First-principles data

r2SCAN+rVV10 with HSE06 band edges gives F on Te's site in 2H-MoTe2 (space group P63/mmc) (in the growth that favours it most, with chemical potentials relative to the elements of -3.42 eV for F and -0.35 eV for Te) (remark: not checked against measurements) a formation energy E_f of the defect with charge +1 for a Fermi level at the top of the valence band of 1.18 eV, a formation energy E_f of the defect with charge 0 for a Fermi level at the top of the valence band of 1.97 eV, a formation energy E_f of the defect with charge -1 for a Fermi level at the top of the valence band of 3.29 eV and a defect formation enthalpy with the Fermi energy at midgap of 1.77 eV.
r2SCAN with HSE06 band edges gives the point defect Cd_Zr in ordered Hf₀.₅Zr₀.₅O₂ (space group #4) (ordered alloy, at the chemical-potential limit that minimizes the defect formation energy, μ_Cd = -1.42 eV and μ_Zr = -9.04 eV referenced to the elements) (remark: not checked against measurements) a formation energy E_f of the defect with charge 0 for a Fermi level at the top of the valence band of 3.47 eV, a formation energy E_f of the defect with charge -1 for a Fermi level at the top of the valence band of 4.50 eV, a formation energy E_f of the defect with charge -2 for a Fermi level at the top of the valence band of 5.61 eV and a defect formation enthalpy with the Fermi energy at midgap of -0.10 eV.
r2SCAN with HSE06 band edges gives the point defect Pdᵢ in tetragonal barium titanate (best-case growth conditions for incorporation, μ_Pd = 0 eV with the elemental standard state as zero) (remark: the perfect host is probably unstable at 0 K; a lower state may be missing; not checked against measurements) a formation energy E_f of the defect with charge +3 for a Fermi level at the top of the valence band of -0.77 eV, a formation energy E_f of the defect with charge +2 for a Fermi level at the top of the valence band of -0.35 eV and a defect formation enthalpy with the Fermi energy at midgap of 2.95 eV.
HSE06 predicts that Sn on Se's site in gamma-InSe (space group R3m) (on the 3a site with 3 In neighbours at a mean 2.65 Å, with the pure elements as reservoirs) (remark: not checked against measurements) has a formation energy E_f of the defect with charge +2 for a Fermi level at the top of the valence band of 2.74 eV.
HSE06 predicts that the point defect Ba_Al in YAG (YAG) (at the 24d position, 4 × O at ⟨d⟩ = 1.77 Å, all Δμ = 0 relative to the elements) (remark: not checked against measurements) has a formation energy E_f of the defect with charge +1 for a Fermi level at the top of the valence band of 5.56 eV.
r2SCAN with HSE06 band edges predicts that the point defect Sn_Ga in ordered Ga₀.₇₅Al₀.₂₅P (space group #215) (ordered alloy, at the chemical-potential limit that minimizes the defect formation energy, μ_Sn = 0 eV and μ_Ga = -0.94 eV referenced to the elements) (remark: not checked against measurements) has a formation energy E_f of the defect with charge +1 for a Fermi level at the top of the valence band of -0.81 eV and a defect formation enthalpy with the Fermi energy at midgap of 0.34 eV.
HSE06 gives the point defect Si_Se in ordered Mg₀.₁₂₅Zn₀.₈₇₅Se (space group #216) (site 16e of an ordered alloy, 4 Zn neighbours, ⟨d⟩ = 2.47 Å, all Δμ = 0 (elemental references)) (remark: not checked against measurements) a formation energy E_f of the defect with charge -2 for a Fermi level at the top of the valence band of 7.91 eV.
r2SCAN with HSE06 band edges gives interstitial Fe in InAl3P4 (space group P-43m) (an ordered alloy, in the growth that favours it most, with chemical potentials relative to the elements of -0.14 eV for Fe) (remark: a lower state may be missing; not checked against measurements) a formation energy E_f of the defect with charge +2 for a Fermi level at the top of the valence band of 0.10 eV, a formation energy E_f of the defect with charge +1 for a Fermi level at the top of the valence band of 0.85 eV, a formation energy E_f of the defect with charge 0 for a Fermi level at the top of the valence band of 2.50 eV, a formation energy E_f of the defect with charge -1 for a Fermi level at the top of the valence band of 5.14 eV, a formation energy E_f of the defect with charge -2 for a Fermi level at the top of the valence band of 8.25 eV and a defect formation enthalpy with the Fermi energy at midgap of 2.05 eV.
HSE06 predicts that the point defect Moᵢ in Si₂CN₄ (silicon carbodiimide nitride) (space group #41) (μi = μi(pure element) for every species) (remark: a lower state may be missing; a hybrid suits this metal reservoir poorly; not checked against measurements) has a formation energy E_f of the defect with charge -1 for a Fermi level at the top of the valence band of 6.62 eV, a formation energy E_f of the defect with charge -2 for a Fermi level at the top of the valence band of 11.64 eV, a formation energy E_f of the defect with charge -3 for a Fermi level at the top of the valence band of 16.99 eV and a formation energy E_f of the defect with charge -4 for a Fermi level at the top of the valence band of 22.44 eV.
r2SCAN with HSE06 band edges + a polaron self-interaction correction predicts that the point defect K_Si in hafnon (hafnium silicate) (best-case growth conditions for incorporation, μ_K = -2.91 eV and μ_Si = -7.1 eV with the elemental standard states as zero) (remark: not converged with the cell's size; not checked against measurements) has a formation energy E_f of the defect with charge -2 for a Fermi level at the top of the valence band of 13.93 eV.
r2SCAN+rVV10 with HSE06 band edges predicts that the point defect Pᵢ in cristobalite-like germanium diselenide (space group #122) (best-case growth conditions for incorporation, μ_P = 0 eV with the elemental standard state as zero) (remark: a lower state may be missing; not checked against measurements) has a formation energy E_f of the defect with charge +2 for a Fermi level at the top of the valence band of 0.93 eV.
r2SCAN with HSE06 band edges gives the point defect Nb_Al in ordered Ga₀.₈₇₅Al₀.₁₂₅As (space group #216) (ordered alloy, at the chemical-potential limit that minimizes the defect formation energy, μ_Nb = -1.35 eV and μ_Al = -1.01 eV referenced to the elements) (remark: not checked against measurements) a formation energy E_f of the defect with charge +2 for a Fermi level at the top of the valence band of 2.00 eV, a formation energy E_f of the defect with charge +1 for a Fermi level at the top of the valence band of 2.00 eV, a formation energy E_f of the defect with charge 0 for a Fermi level at the top of the valence band of 2.35 eV, a formation energy E_f of the defect with charge -2 for a Fermi level at the top of the valence band of 6.30 eV and a defect formation enthalpy with the Fermi energy at midgap of 2.35 eV.
r2SCAN with HSE06 band edges gives interstitial F in Zn2SnO4 (space group P4122) (in the growth that favours it most, with chemical potentials relative to the elements of -2.81 eV for F) (remark: a lower state may be missing; not checked against measurements) a formation energy E_f of the defect with charge 0 for a Fermi level at the top of the valence band of 3.33 eV, a formation energy E_f of the defect with charge -1 for a Fermi level at the top of the valence band of 4.73 eV and a defect formation enthalpy with the Fermi energy at midgap of 3.10 eV.
r2SCAN+rVV10 with HSE06 band edges + a hydrogenic model with r2SCAN's band mass gives I on Se's site in rock-salt PbSe (space group Fm-3m) (in the growth that favours it most, with chemical potentials relative to the elements of -1.09 eV for I and -1.33 eV for Se) (remark: not checked against measurements) a formation energy E_f of the defect with charge 0 for a Fermi level at the top of the valence band of 0.43 eV.
HSE06 gives the point defect Pᵢ in ordered AlSb₀.₁₂₅As₀.₈₇₅ (space group #216) (chemically ordered alloy, elemental reservoirs (Δμi = 0 for all species)) (remark: a lower state may be missing; the guest may have taken a host atom's site; not checked against measurements) a formation energy E_f of the defect with charge +3 for a Fermi level at the top of the valence band of 2.01 eV.
r2SCAN+rVV10 with HSE06 band edges gives the point defect Ru_Cd in ordered Mg₀.₇₅Cd₀.₂₅Te (space group #215) (ordered alloy, at the chemical-potential limit that minimizes the defect formation energy, μ_Ru = 0 eV and μ_Cd = -0.41 eV referenced to the elements) (remark: not checked against measurements) a formation energy E_f of the defect with charge +2 for a Fermi level at the top of the valence band of 1.52 eV, a formation energy E_f of the defect with charge +1 for a Fermi level at the top of the valence band of 1.95 eV, a formation energy E_f of the defect with charge 0 for a Fermi level at the top of the valence band of 2.83 eV, a formation energy E_f of the defect with charge -1 for a Fermi level at the top of the valence band of 4.66 eV, a formation energy E_f of the defect with charge -2 for a Fermi level at the top of the valence band of 7.97 eV and a defect formation enthalpy with the Fermi energy at midgap of 2.83 eV.
HSE06 gives interstitial Ru in WO3 (space group P21/c) (with the pure elements as reservoirs) (remark: a lower state may be missing; an unsure finite-size correction; a hybrid suits this metal reservoir poorly; not checked against measurements) a formation energy E_f of the defect with charge +6 for a Fermi level at the top of the valence band of -10.31 eV.
r2SCAN with HSE06 band edges predicts that interstitial Au in BN (space group F-43m) (in the growth that favours it most, with chemical potentials relative to the elements of 0 eV for Au) (remark: a lower state may be missing; an unsure finite-size correction; the guest may have taken a host atom's site; not checked against measurements) has a formation energy E_f of the defect with charge +3 for a Fermi level at the top of the valence band of 16.59 eV and a formation energy E_f of the defect with charge +2 for a Fermi level at the top of the valence band of 16.71 eV.
r2SCAN with HSE06 band edges + a polaron self-interaction correction gives the point defect Ba_Zn in ordered ZnSe₀.₂₅S₀.₇₅ (space group #215) (ordered alloy, at the chemical-potential limit that minimizes the defect formation energy, μ_Ba = -4.69 eV and μ_Zn = -1.62 eV referenced to the elements) (remark: not converged with the cell's size; not checked against measurements) a formation energy E_f of the defect with charge +1 for a Fermi level at the top of the valence band of 2.28 eV.
r2SCAN with HSE06 band edges predicts that the point defect Ni_Ti in Pb₂ZrTiO₆ (PZT 50/50) (space group #160) (best-case growth conditions for incorporation, μ_Ni = -1.31 eV and μ_Ti = -8.05 eV with the elemental standard states as zero) (remark: not checked against measurements) has a formation energy E_f of the defect with charge +2 for a Fermi level at the top of the valence band of 1.21 eV, a formation energy E_f of the defect with charge +1 for a Fermi level at the top of the valence band of 1.76 eV, a formation energy E_f of the defect with charge 0 for a Fermi level at the top of the valence band of 1.63 eV, a formation energy E_f of the defect with charge -1 for a Fermi level at the top of the valence band of 2.68 eV, a formation energy E_f of the defect with charge -2 for a Fermi level at the top of the valence band of 3.78 eV and a formation energy E_f of the defect with charge -3 for a Fermi level at the top of the valence band of 7.93 eV.
r2SCAN with HSE06 band edges gives Bi on Nb's site in ferroelectric LiNbO3 (space group R3c) (in the growth that favours it most, with chemical potentials relative to the elements of -1.72 eV for Bi and -7.72 eV for Nb) (remark: not checked against measurements) a formation energy E_f of the defect with charge 0 for a Fermi level at the top of the valence band of 1.56 eV, a formation energy E_f of the defect with charge -1 for a Fermi level at the top of the valence band of 4.53 eV, a formation energy E_f of the defect with charge -2 for a Fermi level at the top of the valence band of 7.21 eV and a defect formation enthalpy with the Fermi energy at midgap of 1.56 eV.
r2SCAN with HSE06 band edges predicts that the point defect Y_Mg in ordered Mg₀.₂₅Zn₀.₇₅Se (space group #215) (ordered alloy, at the chemical-potential limit that minimizes the defect formation energy, μ_Y = -2.95 eV and μ_Mg = -1.24 eV referenced to the elements) (remark: not checked against measurements) has a formation energy E_f of the defect with charge +1 for a Fermi level at the top of the valence band of -0.49 eV, a formation energy E_f of the defect with charge -1 for a Fermi level at the top of the valence band of 5.22 eV and a defect formation enthalpy with the Fermi energy at midgap of 0.83 eV.
r2SCAN with HSE06 band edges predicts that the point defect Mo_Zn in ordered Mg₀.₅Zn₀.₅O (space group #26) (ordered alloy, at the chemical-potential limit that minimizes the defect formation energy, μ_Mo = -0.15 eV and μ_Zn = -0.05 eV referenced to the elements) (remark: the host itself is unstable; the chemical potentials are unsure; an unsure finite-size correction; not checked against measurements) has a formation energy E_f of the defect with charge +4 for a Fermi level at the top of the valence band of -5.41 eV, a formation energy E_f of the defect with charge +3 for a Fermi level at the top of the valence band of -4.99 eV, a formation energy E_f of the defect with charge +2 for a Fermi level at the top of the valence band of -3.65 eV and a defect formation enthalpy with the Fermi energy at midgap of 0.22 eV.
r2SCAN with HSE06 band edges gives the point defect Er_Dy in C-type dysprosium oxide (site 8a, CN = 6 (O), d_avg = 2.28 Å, Δμ(Er) = 0 eV, Δμ(Dy) = 0 eV vs. the elements) (remark: the guest's 4f shell is frozen; not checked against measurements) a formation energy E_f of the defect with charge 0 for a Fermi level at the top of the valence band of -0.11 eV, a formation energy E_f of the defect with charge -2 for a Fermi level at the top of the valence band of 11.24 eV and a defect formation enthalpy with the Fermi energy at midgap of -0.11 eV.